First-principles data

Task: estimate the DFT-PBEsol result for Mn₃Sn (space group P4mm).
Answer: theoretical E_gap 0.0 eV
In the lab, Mn3Sn (P63/mmc) shows a band gap of 0 eV (a metal, no gap).

Q: What does HISS give for Ag₃BiTe₄ (space group C2/m)?
A: The average DOS within approximately ±0.2 eV of the Fermi level is 0.268 states/eV per atom.